single Cu adatom on the Mo(110) surface whose outermost layer is one-quarter Ga
functional: r²SCAN+rVV10
remark: the added element's arrangement is assumed
d_min(adatom–Ga) at the saddle point of the lowest-energy hopping path: 2.36 Å
vertical distance above the clean surface's outermost atom at the saddle of the minimum-barrier hop: 1.72 Å
atoms-in-molecules (AIM) charge at the saddle point of the minimum-barrier hop: -0.18 e
magnitude of the adatom's Hirshfeld spin moment at the transition state of the lowest-barrier hop: 0.00 μ_B